Simulation summary

formula & space group & case & method & remark & result \\
\hline
MnFeNi₄ & Pmmm & - & PBEsol & - & volume 11 Å³ per atom \\
Sn₃S₅Te & P31m & - & r²SCAN+D3(BJ) & - & bulk modulus 32 GPa \\
ordered In₀.₂₅Ga₀.₅Al₀.₂₅P & I4̄ & - & MACE-MPA-0 (machine-learned potential) & - & elastic constant C44 50.88 GPa; Poisson's ratio (Hill average) 0.286; Vickers hardness (empirical estimate) 6.212 GPa; longitudinal speed of sound in a polycrystal 6.029 km/s; transverse speed of sound in a polycrystal 3.300 km/s; elastic Debye temperature 389.4 K \\
BeZn2Se2Te & P3m1 & - & HSE06 & - & theoretical band gap 2.3 eV \\
LaFCl₂ & R3m & +1.5% [11̄00] uniaxial strain, lateral dimensions fixed & PBEsol & - & theoretical smallest direct gap 4.156 eV \\
Ni₈Ga & I4/mmm & - & PET-OMat-S (machine-learned potential) & - & lowest optical phonon at the zone centre (negative if imaginary) 161.4 cm⁻¹ \\
Nb₆NiPt & Pm3̄ & - & HSE06 & without LO-TO splitting & top optical phonon 316 cm⁻¹ \\
NbMnC & P-62m & - & PET-OMat-S (machine-learned potential) & without LO-TO splitting & top optical phonon 495 cm⁻¹ \\
MoPtCo & Cmmm & - & HSE06 & - & energy of formation 0.2 eV per atom \\
Cu₂ZrTe₃ & Imm2 & - & r2SCAN & - & density 5.784 g/cm³; mean distance to the nearest neighbour 2.617 Å; lattice constant a 4.354 Å; lattice constant b 12.83 Å; lattice constant c 6.178 Å; mean distance from the Zr site to its 4 nearest neighbours 2.778 Å \\
TiSHCl & R3m & biaxial ε∥ = +1.6%, (0001) plane & rVV10 & - & volume 15 Å³ per atom \\
AlYAg₂ & Fm3̄m & - & RPA@r²SCAN & doubtful: it includes the strain energy of another functional's geometry & energy of formation -0.3 eV per atom \\